Calculated properties

Formula & Space group & Functional & Result \\
\hline
potassium aluminate & Pna21, #33 & r2SCAN+rVV10 & mass per unit volume 2.84 g/cm^3; signed distance to the hull of all other phases (positive above) 9 meV atom⁻¹; E_coh per atom 5.43 eV atom⁻¹ \\
Ca2FeOsO6 & P21 & r2SCAN+U & mass per unit volume 6.13 g/cm^3; signed distance to the hull of all other phases (positive above) 15 meV atom⁻¹ \\